Computed values

crystal  space group  case  theory  calculated minimum direct band gap [eV]
PbAl2HfO6  P4/mmm  -  HSEsol  4.003
Sc2GaAlN4  Imm2  -  PBE0  2.588
HfZrSi2N4O2  P1  -  GW (G₀W₀@PBEsol)  4.461
SnSiO4  Cmmm  at 2 GPa  HSE06  3.747